DFT results

[DFT-PBEsol] Ru substituting for Al at the Σ3 (112)[1-10] symmetric tilt grain boundary in IrAl with the CsCl structure, area per solute atom of 0.88 nm² (remark: not checked against measurements): energy of the solute at its most stable segregation site minus that on a substitutional site in bulk IrAl = -1.15 eV
[DFT-r2SCAN] P substituting for Ir at the metastable form of the coincidence interface of IrAl(110) with O-terminated α-quartz SiO2(0001), substituting on the most open Ir site, one solute atom per 1.27 nm², matched at 10:6 surface cells, rotated by 0°, SiO2 strained by 1.4% and -0.6% (remark: not checked against measurements; an idealized interface, with no sites tried inside the SiO2; the partner has distorted; the clean interface may be only metastable; the host has moments that may be an artifact): segregation energy relative to a substitutional site in bulk IrAl (negative = favorable segregation) = -5.69 eV